First-principles data

r²SCAN predicts that Pb4SnS3Se2 (Imm2) (-2% biaxial strain in the (100) plane) has a lowest zone-center optical phonon frequency (negative if imaginary) of -109.9 cm-1.
MS-PBEl gives Ga3AlSbP3 (Pm) a calculated band gap Eg of 0.56 eV.
r²SCAN+D3(BJ) predicts that ordered YClI1.5Br0.5 (#1) (remark: doubtful) has an electron effective mass m* of 1.39 m₀.
PBEsol gives Ba2BN2Cl (#166) a ΔHf of -1.52 eV per atom.